First-principles data

formula & case & functional & Si(central)–F(leaving) bond length [angstrom] & imaginary-mode frequency ν$_{i}$ (magnitude) [cm⁻¹] & Si···O distance for the bond being formed [angstrom] & angle between the forming bond and the leaving-group bond [°] \\
\hline
first transition state in the aqueous cleavage of the Si-F bond of Si(SiH3)3-F (a cluster model of silicon after a halogen's etch) by water & 6 further explicit waters, in pure water, associative path; at this point: Si-O forms and H transfer & B3LYP-D4/C-PCM & 1.804 & 292 & 1.976 & 177 \\